DFT results

We ran r²SCAN+rVV10 on a substitutional phosphorus impurity at the molybdenum site (P$_\text{Mo}$) in 2H-MoTe$_{2}$ (P6$_{3}$/mmc, No. 194) and found that its Bader charge of the P atom (defect charge 0) is -0.32 e and its Bader charge of the P atom (defect charge -1) is -0.32 e.